First-principles data

formula & case & functional & remark & ¹¹⁵In isotropic hyperfine coupling constant [MHz] & weakest principal hyperfine coupling to the indium-115 nucleus [MHz] & second-strongest principal hyperfine coupling to the indium-115 nucleus [MHz] & A_max(¹¹⁵In) (hyperfine principal value of largest magnitude) [MHz] \\
\hline
amorphous In-Zn mixed oxide with a molar In-to-Zn ratio of 1:2 & In atom (neighbours O at 2.04, 2.05, 2.08 and 2.10 Å; nearest metal Zn at 3.05 Å; 2.53 Å from the defect) at an O vacancy (charge +1; the missing O was bonded to 4 In; nearest metals In at 1.9 Å, In at 2.1 Å, In at 2.5 Å, Zn at 2.9 Å and In at 2.9 Å) & HSE06 on r2SCAN geometries & not checked against measurements; a learned potential made the glass; it may ionize in a larger cell; this method's Ga and In couplings were 30 to 70% too small in two measured radicals; the isotropic part lacks core polarization; this form is never the stable one in HSE06 & 50.9 & 49.0 & 49.5 & 54.1 \\
amorphous indium gallium zinc oxide with an atomic ratio of In:Ga:Zn = 3:2:1 & In atom (neighbours O at 2.04, 2.05, 2.05 and 2.12 Å; nearest metal Ga at 3.28 Å; 2.5 Å from the defect) at an O vacancy (charge +1; the missing O was bonded to 3 In and 1 Ga; nearest metals In at 1.9 Å, In at 2.3 Å, In at 2.5 Å, Ga at 2.8 Å and In at 3.8 Å) & HSE06 on r2SCAN geometries & not checked against measurements; a learned potential made the glass; it may ionize in a larger cell; this method's Ga and In couplings were 30 to 70% too small in two measured radicals; the isotropic part lacks core polarization; this form is never the stable one in HSE06 & 257 & 249 & 251 & 270 \\
amorphous InGaZnO₄ with a low mass density of 4.75 g cm⁻³ & In atom (neighbours O at 2.04, 2.09 and 2.18 Å; nearest metal Zn at 2.77 Å; 3.41 Å from the defect) with the most spin in its sphere at an O vacancy holding one H (charge 0; as H on metal; the missing O was bonded to 2 In and 1 Ga; nearest metals Ga at 1.7 Å, In at 1.9 Å, Ga at 3.3 Å, In at 3.4 Å and Zn at 3.7 Å) & LAK on r2SCAN geometries & not checked against measurements; a learned potential made the glass; the isotropic part lacks core polarization; this form is never the stable one in HSE06 & 6582 & 6476 & 6478 & 6791 \\
amorphous indium gallium zinc oxide with an atomic ratio of In:Ga:Zn = 1:1:4 & In atom (neighbours O at 2.12, 2.15, 2.17, 2.20 and 2.25 Å; nearest metal Ga at 3.00 Å; 2.13 Å from the defect) at an O vacancy (charge +1; the missing O was bonded to 1 In, 1 Ga and 1 Zn; nearest metals Ga at 1.7 Å, In at 2.1 Å, Zn at 2.4 Å, In at 3.5 Å and In at 3.5 Å) & DFT-r2SCAN & not checked against measurements; a learned potential made the glass; it may ionize in a larger cell; this method's Ga and In couplings were 30 to 70% too small in two measured radicals; the isotropic part lacks core polarization; this form is never the stable one in HSE06 & 622 & 602 & 602 & 662 \\
amorphous indium gallium zinc oxide with an atomic ratio of In:Ga:Zn = 1:2:1 & In atom (neighbours O at 2.05, 2.09, 2.13, 2.19, 2.23 and 2.59 Å; nearest metal Ga at 2.79 Å; 4.06 Å from the defect) at interstitial H (charge 0; as H on metal; nearest metals Zn at 1.7 Å, Ga at 2.3 Å, Ga at 2.6 Å, Ga at 2.9 Å and Ga at 3.0 Å) & HSE06 on r2SCAN geometries & a learned potential made the glass; this method's Ga and In couplings were 30 to 70% too small in two measured radicals; the isotropic part lacks core polarization; this form is never the stable one in HSE06 & -18.6 & -15.7 & -19.8 & -20.3 \\
amorphous In-Zn mixed oxide with a molar In-to-Zn ratio of 2:1 & In atom (neighbours O at 2.12, 2.14, 2.16 and 2.20 Å; nearest metal Zn at 2.88 Å; 2.07 Å from the defect) with the most spin in its sphere at an O vacancy (charge +1; the missing O was bonded to 1 In and 2 Zn; nearest metals Zn at 1.8 Å, In at 2.1 Å, Zn at 2.5 Å, In at 3.5 Å and In at 3.5 Å) & DFT-r2SCAN & not checked against measurements; a learned potential made the glass; this method's Ga and In couplings were 30 to 70% too small in two measured radicals; the isotropic part lacks core polarization; this form is never the stable one in HSE06 & 2287 & 2196 & 2200 & 2464 \\
amorphous In-Zn oxide (In:Zn = 1:3) & In atom (neighbours O at 2.07, 2.08, 2.15, 2.17 and 2.31 Å; nearest metal Zn at 2.92 Å; 3.84 Å from the defect) at an O vacancy (charge +1; the missing O was bonded to 2 In and 2 Zn; nearest metals In at 1.8 Å, In at 2.3 Å, Zn at 2.5 Å, Zn at 2.9 Å and Zn at 2.9 Å) & HSE06 on r2SCAN geometries & not checked against measurements; a learned potential made the glass; it may ionize in a larger cell; this method's Ga and In couplings were 30 to 70% too small in two measured radicals; the isotropic part lacks core polarization; this form is never the stable one in HSE06 & 104 & 103 & 103 & 106 \\
amorphous indium gallium zinc oxide with an atomic ratio of In:Ga:Zn = 4:1:1 & In atom (neighbours O at 2.07, 2.12, 2.13, 2.13 and 2.32 Å; nearest metal Zn at 3.10 Å; 4.06 Å from the defect) at an O vacancy (charge +1; the missing O was bonded to 2 In and 1 Ga; nearest metals In at 1.9 Å, In at 2.0 Å, Ga at 2.8 Å, In at 3.2 Å and In at 4.0 Å) & LAK on r2SCAN geometries & not checked against measurements; a learned potential made the glass; it may ionize in a larger cell; the isotropic part lacks core polarization; this form is never the stable one in HSE06 & 99.0 & 97.0 & 97.0 & 105 \\
amorphous indium gallium zinc oxide with an atomic ratio of In:Ga:Zn = 2:1:2 & In atom (neighbours O at 2.03, 2.13, 2.17 and 2.35 Å; nearest metal In at 3.00 Å; 2.27 Å from the defect) with the most spin in its sphere at an O vacancy (charge +1; the missing O was bonded to 2 In and 2 Zn; nearest metals In at 2.3 Å, In at 2.3 Å, Zn at 2.7 Å, Zn at 3.1 Å and In at 3.7 Å) & DFT-r2SCAN & not checked against measurements; a learned potential made the glass; it may ionize in a larger cell; this method's Ga and In couplings were 30 to 70% too small in two measured radicals; the isotropic part lacks core polarization; this form is never the stable one in HSE06 & 3658 & 3600 & 3603 & 3773 \\
amorphous In-Ga mixed oxide with a molar In-to-Ga ratio of 1:5 & In atom (neighbours O at 2.11, 2.12, 2.15, 2.20 and 2.58 Å; nearest metal Ga at 2.93 Å; 2.09 Å from the defect) at an O vacancy holding one H (charge 0; as H on metal; the missing O was bonded to 1 In and 2 Ga; nearest metals Ga at 1.9 Å, In at 2.1 Å, Ga at 2.1 Å, Ga at 3.1 Å and Ga at 3.6 Å) & LAK on r2SCAN geometries & not checked against measurements; a learned potential made the glass; the isotropic part lacks core polarization; this form is never the stable one in HSE06 & 1522 & 1468 & 1474 & 1624 \\
amorphous indium gallium zinc oxide with an atomic ratio of In:Ga:Zn = 5:1:6 & In atom (neighbours O at 2.08, 2.10, 2.18 and 2.35 Å; H at 1.78 Å; nearest metal Zn at 3.07 Å; 1.78 Å from the defect) at an O vacancy holding one H (charge 0; as H on metal; the missing O was bonded to 2 In and 2 Zn; nearest metals In at 2.0 Å, Zn at 2.0 Å, In at 2.2 Å, Zn at 2.7 Å and Ga at 3.6 Å) & LAK on r2SCAN geometries & not checked against measurements; a learned potential made the glass; the isotropic part lacks core polarization; this form is never the stable one in HSE06 & -130 & -113 & -136 & -141 \\
amorphous indium gallium zinc oxide with an atomic ratio of In:Ga:Zn = 2:1:1 & In atom (neighbours O at 2.10, 2.14, 2.17, 2.25, 2.25 and 2.33 Å; nearest metal Ga at 3.07 Å; 4.38 Å from the defect) at an O vacancy (charge +1; the missing O was bonded to 3 In and 1 Zn; nearest metals In at 1.4 Å, In at 2.5 Å, In at 2.6 Å, Zn at 2.6 Å and Zn at 3.6 Å) & DFT-r2SCAN & not checked against measurements; a learned potential made the glass; it may ionize in a larger cell; this method's Ga and In couplings were 30 to 70% too small in two measured radicals; the isotropic part lacks core polarization; this form is never the stable one in HSE06 & 200 & 197 & 197 & 204 \\
amorphous indium gallium zinc oxide with an atomic ratio of In:Ga:Zn = 2:3:1 & In atom (neighbours O at 2.09, 2.11, 2.12, 2.22 and 2.29 Å; nearest metal Ga at 3.13 Å; 5.04 Å from the defect) at an O vacancy holding one H (charge 0; as H on metal; the missing O was bonded to 1 In and 2 Ga; nearest metals Ga at 1.9 Å, In at 1.9 Å, Ga at 2.1 Å, Ga at 3.1 Å and Ga at 3.6 Å) & HSE06 on r2SCAN geometries & not checked against measurements; a learned potential made the glass; this method's Ga and In couplings were 30 to 70% too small in two measured radicals; the isotropic part lacks core polarization; this form is never the stable one in HSE06 & 43.3 & 41.8 & 42.2 & 45.8 \\
amorphous In-Ga mixed oxide with a molar In-to-Ga ratio of 3:1 & In atom (neighbours O at 2.09, 2.10, 2.13, 2.21 and 2.21 Å; nearest metal In at 3.24 Å; 2.32 Å from the defect) at an O vacancy (charge +1; the missing O was bonded to 3 In and 1 Ga; nearest metals Ga at 1.8 Å, In at 2.3 Å, In at 2.4 Å, In at 3.2 Å and In at 3.7 Å) & DFT-r2SCAN & not checked against measurements; a learned potential made the glass; it may ionize in a larger cell; this method's Ga and In couplings were 30 to 70% too small in two measured radicals; the isotropic part lacks core polarization; this form is never the stable one in HSE06 & 158 & 148 & 150 & 176 \\
amorphous In-Zn mixed oxide with a molar In-to-Zn ratio of 1:1 & In atom (neighbours O at 2.09, 2.12, 2.16, 2.22 and 2.58 Å; nearest metal Zn at 3.00 Å; 2.09 Å from the defect) with the most spin in its sphere at an O vacancy (charge +1; the missing O was bonded to 3 In and 1 Zn; nearest metals Zn at 1.8 Å, In at 2.1 Å, In at 2.1 Å, In at 2.9 Å and In at 3.1 Å) & DFT-r2SCAN & not checked against measurements; a learned potential made the glass; it may ionize in a larger cell; this method's Ga and In couplings were 30 to 70% too small in two measured radicals; the isotropic part lacks core polarization; this form is never the stable one in HSE06 & 1483 & 1433 & 1439 & 1576 \\
amorphous In-Ga-Zn oxide (In:Ga:Zn = 2:1:3) & In atom (neighbours O at 2.07, 2.12, 2.24, 2.25, 2.28 and 2.34 Å; nearest metal Zn at 3.00 Å; 3.44 Å from the defect) at interstitial H (charge 0; as H on metal; nearest metals Zn at 1.7 Å, Zn at 1.7 Å, Zn at 2.6 Å, Zn at 2.8 Å and Zn at 3.1 Å) & HSE06 on r2SCAN geometries & a learned potential made the glass; this method's Ga and In couplings were 30 to 70% too small in two measured radicals; the isotropic part lacks core polarization; this form is never the stable one in HSE06 & -29.2 & -28.3 & -29.0 & -30.2 \\
amorphous indium gallium zinc oxide with an atomic ratio of In:Ga:Zn = 4:2:3 & In atom (neighbours O at 2.10, 2.20, 2.21, 2.27, 2.31 and 2.54 Å; nearest metal Ga at 3.05 Å; 4.62 Å from the defect) at an O vacancy (charge +1; the missing O was bonded to 2 In and 2 Zn; nearest metals In at 2.0 Å, Zn at 2.2 Å, Zn at 2.6 Å, In at 3.2 Å and In at 3.5 Å) & DFT-r2SCAN & not checked against measurements; a learned potential made the glass; it may ionize in a larger cell; this method's Ga and In couplings were 30 to 70% too small in two measured radicals; the isotropic part lacks core polarization; this form is never the stable one in HSE06 & 317 & 316 & 317 & 319 \\
amorphous In-Ga mixed oxide with a molar In-to-Ga ratio of 1:2 & In atom (neighbours O at 2.14, 2.16, 2.20, 2.35 and 2.54 Å; nearest metal In at 3.05 Å; 2.26 Å from the defect) with the most spin in its sphere at an O vacancy (charge +1; the missing O was bonded to 4 In; nearest metals In at 2.2 Å, In at 2.3 Å, In at 2.3 Å, Ga at 3.3 Å and Ga at 3.6 Å) & DFT-r2SCAN & not checked against measurements; a learned potential made the glass; it may ionize in a larger cell; this method's Ga and In couplings were 30 to 70% too small in two measured radicals; the isotropic part lacks core polarization; this form is never the stable one in HSE06 & 2528 & 2487 & 2491 & 2607 \\